r²SCAN gives an O atom (bonded to 2 Ga and 1 Zn; 3.32 Å from the defect) at an O vacancy (charge +2; the missing O was bonded to 1 Ga and 2 Zn; nearest metals Zn at 2.3 Å, Zn at 3.0 Å, Ga at 3.4 Å, Zn at 3.5 Å and Ga at 3.6 Å) in InGaZnO4 in the amorphous phase (remark: not checked against measurements; a learned potential made the glass; includes a lasting rearrangement of the glass; without the cell's charged background, about 0.2 eV higher per unit of positive charge; with the core hole its sign may differ) an initial-state O 1s binding-energy shift (relative to its element's mean in the defect-free film) of 0.00 eV and an initial-state O 1s binding-energy shift (relative to the same atom without the defect) of -0.09 eV.